Simulation summary

With SCAN, we obtain for TaMoN₂ (space group P3m1, no. 156) a density of states N(E) averaged over approximately E_F ± 0.4 eV of 0.309 states/eV per atom.
With r²SCAN, we obtain for AgPtGa₈ (space group C222, no. 21) (remark: doubtful) an average volume per atom of 18.6 A^3/atom.
Calculations on Al12P10SbAs (space group Amm2) with rev-vdW-DF2 yield a m_e* of 0.30 m_e.
Calculations on Hf2Zr3S10 (space group C2/m) with r²SCAN (remark: doubtful: differences from other cells or methods may come from unequal k-meshes, smearings or other settings) yield a m_e* of 0.67 m_e.